Calculated properties

r2SCAN predicts that SrSi4O9 [P21] has a ρ of 2.92 g cm⁻³ and a cohesive energy of the solid of 6.36 eV per atom.
r2SCAN predicts that β-Mg3As2 [P-3m1] has a ρ of 3.49 g cm⁻³, a signed distance to the hull of all other phases (positive above) of 31 meV per atom and a cohesive energy of the solid of 2.94 eV per atom. As measured, Mg3As2 (phase not stated) has a density of 3.15 g/cm³ (298 K).
r2SCAN predicts that Mg₁₅AlTe₁₆ [#12] has a ρ of 3.71 g cm⁻³, a signed distance to the hull of all other phases (positive above) of 37 meV per atom and a cohesive energy of the solid of 3.04 eV per atom.
r2SCAN predicts that NiZnGa [#129] has a ρ of 8.39 g cm⁻³, a cohesive energy of the solid of 3.18 eV per atom and a density of states at the Fermi level of 0.326 per eV per atom.
r²SCAN+U predicts that YBi₃O₆ [#121] has a ρ of 7.95 g cm⁻³ and a signed distance to the hull of all other phases (positive above) of 15 meV per atom.
r²SCAN+rVV10 predicts that PbIn₂O₄ [#62] has a ρ of 8.84 g cm⁻³, a signed distance to the hull of all other phases (positive above) of 36 meV per atom and a cohesive energy of the solid of 4.52 eV per atom.
r2SCAN gives TiRh₃Al₂ [#12] a ρ of 8.26 g cm⁻³, a signed distance to the hull of all other phases (positive above) of 8 meV per atom, a cohesive energy of the solid of 5.80 eV per atom and a density of states at the Fermi level of 0.27 per eV per atom.
r2SCAN predicts that Cs₃Ta₂As₄O₁₂Cl [#147] has a ρ of 4.67 g cm⁻³, a signed distance to the hull of all other phases (positive above) of 52 meV per atom and a cohesive energy of the solid of 5.00 eV per atom.
r2SCAN predicts that Li₉Ir₈Al₁₉ [#162] has a ρ of 7.11 g cm⁻³, a signed distance to the hull of all other phases (positive above) of 2 meV per atom, a cohesive energy of the solid of 4.60 eV per atom and a density of states at the Fermi level of 0.28 per eV per atom.
r²SCAN+rVV10 gives LiMgCd₂ZnAlS₆ [#1] a ρ of 3.43 g cm⁻³, a signed distance to the hull of all other phases (positive above) of 22 meV per atom and a cohesive energy of the solid of 3.67 eV per atom.
r²SCAN+rVV10 predicts that Ca(PF6)2 [P-4m2] has a ρ of 2.88 g cm⁻³, a signed distance to the hull of all other phases (positive above) of 21 meV per atom and a cohesive energy of the solid of 4.45 eV per atom.
r2SCAN predicts that CuZn3S4 [I-42m] has a ρ of 4.24 g cm⁻³, a signed distance to the hull of all other phases (positive above) of 60 meV per atom, a cohesive energy of the solid of 3.27 eV per atom and a density of states at the Fermi level of 0.53 per eV per atom.
r²SCAN+U gives CuVO₄ [#74] a ρ of 4.54 g cm⁻³ and a signed distance to the hull of all other phases (positive above) of 79 meV per atom.
r2SCAN gives PbSnO₃ (lead metastannate) [#46] a ρ of 9.12 g cm⁻³ and a cohesive energy of the solid of 4.49 eV per atom. In the lab, PbSnO3 (phase not stated) shows a density of 8.1 g/cm³.
r²SCAN+U predicts that CsTiO₂ [#122] has a ρ of 4.62 g cm⁻³ and a signed distance to the hull of all other phases (positive above) of 99 meV per atom.
r2SCAN predicts that ThMnCo4 [F-43m] has a ρ of 9.99 g cm⁻³, a signed distance to the hull of all other phases (positive above) of 78 meV per atom, a cohesive energy of the solid of 4.74 eV per atom and a density of states at the Fermi level of 1.37 per eV per atom.
r²SCAN+rVV10 gives Ta₄Bi [#139] a ρ of 14.76 g cm⁻³, a cohesive energy of the solid of 7.15 eV per atom and a density of states at the Fermi level of 0.779 per eV per atom.
r2SCAN predicts that Na4Hf2Si3O12 [R-3c] has a ρ of 4.52 g cm⁻³, a signed distance to the hull of all other phases (positive above) of 0 meV per atom and a cohesive energy of the solid of 6.11 eV per atom.
r2SCAN predicts that Sc2HfC2I [P63/mmc] has a ρ of 7.05 g cm⁻³, a signed distance to the hull of all other phases (positive above) of 39 meV per atom, a cohesive energy of the solid of 6.09 eV per atom and a density of states at the Fermi level of 0.25 per eV per atom.
r2SCAN gives pyrochlore neodymium zirconium oxide a ρ of 6.30 g cm⁻³ and a signed distance to the hull of all other phases (positive above) of -27 meV per atom. Measurements on it find a density of 6.34 g/cm³.
r2SCAN gives Na₉CaZr₂₄N₃₆ [#3] a ρ of 5.23 g cm⁻³, a signed distance to the hull of all other phases (positive above) of 35 meV per atom, a cohesive energy of the solid of 6.18 eV per atom and a density of states at the Fermi level of 0.22 per eV per atom.
r2SCAN predicts that Li₅CoN₃ [#59] has a ρ of 2.81 g cm⁻³, a signed distance to the hull of all other phases (positive above) of 5 meV per atom and a cohesive energy of the solid of 3.40 eV per atom.
r2SCAN predicts that Sr₂Ca₇N₆ [#8] has a ρ of 3.31 g cm⁻³, a signed distance to the hull of all other phases (positive above) of 37 meV per atom and a cohesive energy of the solid of 3.99 eV per atom.
r2SCAN gives Hf₃Zr₂Si₄ [#92] a ρ of 8.53 g cm⁻³, a signed distance to the hull of all other phases (positive above) of -14 meV per atom, a cohesive energy of the solid of 6.38 eV per atom and a density of states at the Fermi level of 0.53 per eV per atom.
r²SCAN+rVV10 predicts that GaGeSb [#164] has a ρ of 5.49 g cm⁻³, a signed distance to the hull of all other phases (positive above) of 83 meV per atom, a cohesive energy of the solid of 3.35 eV per atom and a density of states at the Fermi level of 0.05 per eV per atom.
r²SCAN+rVV10 gives Mg3CdTe4 [I-42m] a ρ of 4.29 g cm⁻³, a signed distance to the hull of all other phases (positive above) of 2 meV per atom and a cohesive energy of the solid of 3.00 eV per atom.
r2SCAN predicts that Ni₅SnSi [#123] has a ρ of 8.46 g cm⁻³, a signed distance to the hull of all other phases (positive above) of 54 meV per atom, a cohesive energy of the solid of 4.73 eV per atom and a density of states at the Fermi level of 0.18 per eV per atom.
PBEsol predicts that Sr2ZnO3 [Immm] has a ρ of 5.45 g cm⁻³ and a signed distance to the hull of all other phases (positive above) of 81 meV per atom.
r2SCAN gives Ni₄ZnB₄ [#71] a ρ of 7.39 g cm⁻³, a signed distance to the hull of all other phases (positive above) of 47 meV per atom, a cohesive energy of the solid of 5.18 eV per atom and a density of states at the Fermi level of 0.23 per eV per atom.
r²SCAN+rVV10 predicts that EuMg₃(BF₄)₈ [#2] has a ρ of 3.07 g cm⁻³ and a cohesive energy of the solid of 5.30 eV per atom.
r2SCAN gives Hf3Zr7TlC9Sb [P-6m2] a ρ of 8.61 g cm⁻³, a signed distance to the hull of all other phases (positive above) of 20 meV per atom, a cohesive energy of the solid of 7.23 eV per atom and a density of states at the Fermi level of 0.26 per eV per atom.
r2SCAN predicts that Li2MoO4 [Fd-3m] has a ρ of 3.88 g cm⁻³, a signed distance to the hull of all other phases (positive above) of 15 meV per atom and a cohesive energy of the solid of 5.19 eV per atom. As measured, Li2MoO4 (R-3) has a density of 3.03 g/cm³ (single crystal).